Formula	Space group	Theory	Shear modulus [GPa]	Young's modulus [GPa]	Poisson ratio	Density [g/cm³]	Hydrostatic bulk modulus [GPa]	Universal anisotropy index	experimental value
Ti5MoRh4	P4/mmm, no. 123	r²SCAN	32.1	91.3	0.42	8.31	199	14	-
Rh5ZnAl4	P4/mmm, no. 123	r²SCAN	116	295	0.27	8.65	211	0.01	-
Cu2GaSeS2	Cc, no. 9	r²SCAN	28.8	77.2	0.34	4.91	81.0	1.1	-
Sr6Pt2Au	P-31m, no. 162	r²SCAN	12.4	32.4	0.31	5.28	27.9	0.03	-
ZrFe4Ge6	I-42m	r²SCAN	88.9	214	0.21	7.66	121	0.14	-
CaCu3Ga2Ru2O12	C2/m, no. 12	r²SCAN	106	273	0.29	6.35	214	0.06	-
LaCu3Co4O12	Im-3, no. 204	r2SCAN+U	133	337	0.27	6.87	240	0.12	-
Sr2Pt3AuSi4	P-4m2	r²SCAN	48.8	129	0.32	9.51	122	0.56	-
AgSb4Te7	P-3m1, no. 164	r2SCAN+rVV10	15.2	39.5	0.30	6.61	31.6	0.71	-
Ca3ZnIn12	P4/mmm	r²SCAN	15.7	41.8	0.33	6.44	42.1	0.28	-
Mg4PdAu3	R-3m, no. 166	r²SCAN	37.2	98.8	0.33	9.68	95.2	1.7	-
ErCd	Pm-3m	r²SCAN	31.9	82.4	0.29	9.28	65.6	1.7	-
Y3As2S	Immm, no. 71	r²SCAN	59.5	145	0.22	5.28	86.4	0.56	-
Ti6IrIn	Pm-3, no. 200	r²SCAN	34.5	95.6	0.38	7.39	138	1.1	-
Na2SiP2	Ibam, no. 72	r²SCAN	14.8	38.9	0.31	2.08	34.4	1.9	-
PdCrGeO6	P42nm, no. 102	r²SCAN	108	283	0.31	6.18	247	2.1	-
YZrCo2Al	Imm2, no. 44	r²SCAN	43.8	116	0.32	6.21	107	0.57	-
Mg3Sn7	C2/m, no. 12	r²SCAN	5.2	15.0	0.45	5.97	49.1	8.6	-
Sr2TiNbO6	P4/mmm	r2SCAN+U	107	269	0.26	5.43	187	0.15	-
Ca3ZnIn	Cmcm, no. 63	r²SCAN	18.7	46.3	0.24	3.35	29.2	1.1	-
tetragonal germanium monophosphide	I4mm, no. 107	r²SCAN	58.5	143	0.22	4.81	83.5	1.5	density = 4.9 g/cm³ (tetragonal high-pressure phase (distorted NaCl), quenched, X-ray density)
Ru2TeSe3	Pm	r2SCAN+rVV10	30.3	75.2	0.24	7.46	27.8	5.4	-
K2AgF4 (potassium tetrafluoroargentate(II))	P21/c, no. 14	r²SCAN	14.6	38.4	0.32	3.59	33.8	0.48	-
CaCN2 (calcium carbodiimide)	R-3m, no. 166	r²SCAN	19.1	52.9	0.38	2.30	70.1	7.7	density = 2.29 g/cm³ (hexagonal, 298 K)